K2GaH5 (potassium gallium hydride) (space group P4/mmm, #123) was studied in HSE06 hybrid DFT, where its calculated minimum direct band gap equals 2.510 eV, its Voigt–Reuss–Hill shear modulus equals 14.29 GPa, its VRH-averaged elastic modulus E equals 34.85 GPa, its elastic stiffness constant C11 equals 42.60 GPa, its elastic stiffness constant C12 equals 1.56 GPa and its elastic stiffness constant C13 equals 11.06 GPa. Within evGW0@r2SCAN, magnesium cyanamide (space group R-3m, #166) is found to have a calculated minimum direct band gap of 6.969 eV.